First-principles data

formula  symmetry  case  functional  remark  result
AgCrSe2  R3m  -  r2SCAN+rVV10  with most of the surface rearranged  Wulff shape elongation 1.17; equilibrium morphology flatness 1
tetragonal Zr2TaSi2 (100) surface  P4/mbm  -  r2SCAN  -  surface energy σ 2.5 J m-2
UCo2Si2  I4/mmm  (103) surface  r2SCAN  on (103), next to Si and U  r2SCAN dissociative adsorption energy of H2 (adjacent fragments) -0.76 eV
tetragonal PuNiIn5  P4/mmm  -  r2SCAN  -  formation enthalpy -0.4 eV/atom
SrLa8Ir5  C2/m  (001) surface  r2SCAN  -  surface energy σ 0.7 J m-2
monoclinic Ti3Pd7 (201) surface  C2/m  -  r2SCAN  -  work function φ 4.5 eV
rhombohedral AlTiN2  R-3m  single indium impurity atom  r2SCAN  -  Al-site substitutional solution enthalpy of In 2.67 eV; ΔH_sol(In on Al site) at saturation 2.67 eV; relaxation volume of In on the Al site 9.7 Å³
LaNiAs  P63/mmc  -  r2SCAN+rVV10  -  shear modulus 47 GPa; Young's modulus (Y) 122 GPa